Simulation summary

| compound | case | functional | remark | site-projected moment of Ir (Hirshfeld scheme) [μB] | net spin moment [μB] |
|---|---|---|---|---|---|
| Ir adatom on a free-standing 1T-HfSe2 monolayer with a nearest-neighbour Se divacancy across the layer, one vacancy in the top and one in the bottom face | at its adsorption site | r²SCAN+rVV10 | the spin state depends on the k-mesh | 0.01 | 1 |